Simulation summary

Fr2AgCl4 in P4/mmm by r2SCAN+rVV10 -> average Fr Bader charge 0.88 e, average Ag Bader charge 0.77 e, average Cl Bader charge -0.63 e
Ta5VRh2 in No. 115 by r²SCAN -> average Ta Bader charge 0.60 e, average V Bader charge 0.74 e, average Rh Bader charge -1.86 e
TbPt4In in No. 216 by r²SCAN -> average Tb Bader charge 1.75 e, average Pt Bader charge -0.61 e, average In Bader charge 0.70 e
BaNi2In9 in P6/mmm by r²SCAN -> average Ba Bader charge 1.27 e, average Ni Bader charge -0.54 e, average In Bader charge -0.02 e
CoCrTeO6 in P-31c by r2SCAN+U -> average Co Bader charge 1.53 e, average Cr Bader charge 2.04 e, average Te Bader charge 3.41 e, average O Bader charge -1.16 e
Ta5Cr in No. 12 by r²SCAN -> average Ta Bader charge 0.05 e, average Cr Bader charge -0.26 e
BaAgTaS4 in No. 11 by r2SCAN+rVV10 -> average Ag Bader charge 0.44 e, average Ba Bader charge 1.53 e, average Ta Bader charge 2.04 e, average S Bader charge -1.00 e
Li4ZrF8 in Pnma by r²SCAN -> average Li Bader charge 0.92 e, average Zr Bader charge 2.89 e, average F Bader charge -0.82 e